Simulation summary

Within r2SCAN+rVV10, polar orthorhombic (Pca21) ZrO2 with Mo on 6.25% of the cation sites and compensating vacancies on 3.12% of the cation sites (stress-free, one quasi-random Zr29Mo2O64 cell) is found to have a mean Born effective charge of Mo of 6.49 e, a mean Born effective charge of Zr of 5.41 e and a mean Born effective charge of O of -2.66 e.